First-principles data

Crystal, Symmetry, System, Theory, Result
SrCaAg, I4mm, -, HSE06 hybrid DFT, electronic DOS in a window of about ±0.2 eV centered on the Fermi energy 0.692 states/eV per atom
germanium carbide (GeC), P3m1, "gallium atom occupying a germanium lattice site (GaGe) (site 5 of 5), 1-in-15 replacement", PET-OMAD-S+D3(BJ) (machine-learned potential), substitutional energy 0.85 eV
Ba2PbF6, Immm, "(001) slab, 6.4 Å thin film", DFT (PBEsol), E_vac − E_CBM 0.60 eV
ZrCo4Ge6, I-42m, "(001) slab, 12.8 Å thin film", r2SCAN meta-GGA, work function φ 5.07 eV